Computed values

| Formula | Symmetry | Case | Functional | Result |
|---|---|---|---|---|
| GaTe | - | two-dimensional crystal, ε_biax = +6% in plane | SevenNet-l3i5+D3(BJ) (machine-learned potential) | energy relative to the unstrained structure 50.72 meV per atom; mean in-plane 2D stress (positive = tensile) 3.403 N/m |
| SbFeO2F2 | C2/c | +1% isotropic strain within the (100) plane | SevenNet-0 (machine-learned potential) | energy relative to the unstrained structure 0.940 meV per atom; half-trace of the in-plane stress tensor (compression negative) 1.078 GPa |
| TaScO4 | Cmc2_1 | +1% isotropic strain within the (001) plane | SevenNet-l3i5 (machine-learned potential) | energy relative to the unstrained structure 2.416 meV per atom; half-trace of the in-plane stress tensor (compression negative) 2.946 GPa |
| ZrS3 | P21/m | -2% biaxial strain in the (001) plane | rVV10 | energy relative to the unstrained structure 7.706 meV per atom; half-trace of the in-plane stress tensor (compression negative) -2.980 GPa |
| demicheleite-(Cl) (BiSCl) | Pnma | -1.5% biaxial strain in the (001) plane | PET-OMat-S+D3(BJ) (machine-learned potential) | energy relative to the unstrained structure 1.204 meV per atom; half-trace of the in-plane stress tensor (compression negative) -0.520 GPa |
| ordered Sn0.25Ge0.125Si0.625 | Pm | +4.5% isotropic strain within the (100) plane | SevenNet-l3i5 (machine-learned potential) | energy relative to the unstrained structure 35.63 meV per atom; half-trace of the in-plane stress tensor (compression negative) 5.026 GPa |
| Cu12Sn2SiGe | Fmm2 | -1% biaxial strain in the (010) plane | MACE-MPA-0 (machine-learned potential) | energy relative to the unstrained structure 1.037 meV per atom; half-trace of the in-plane stress tensor (compression negative) -1.202 GPa |
| ordered Ta0.5Nb0.5As0.5P0.5 | Pmm2 | -1.5% isotropic strain within the (001) plane | PBE | energy relative to the unstrained structure 8.717 meV per atom; half-trace of the in-plane stress tensor (compression negative) -5.344 GPa |
| ordered MoS1.75Se0.25 | Cm | -1.6% isotropic strain within the (100) plane | r²SCAN+D3(BJ) | energy relative to the unstrained structure 8.820 meV per atom; half-trace of the in-plane stress tensor (compression negative) -4.772 GPa |
| ScLaB2O6 | R-3 | uniaxial strain ∥ [11-20]: -0.75% | MACE-MPA-0 (machine-learned potential) | energy relative to the unstrained structure 0.295 meV per atom; uniaxial tensile stress (negative in compression) -1.028 GPa |
| LaNdBr4 | - | two-dimensional crystal, ε_biax = +3% in plane | PET-OMat-S (machine-learned potential) | energy relative to the unstrained structure 16.81 meV per atom; mean in-plane 2D stress (positive = tensile) 1.853 N/m |
| TlSe | P63/mmc | -0.5% biaxial strain in the (0001) plane | PET-OMAD-S (machine-learned potential) | energy relative to the unstrained structure 0.330 meV per atom; half-trace of the in-plane stress tensor (compression negative) -0.329 GPa |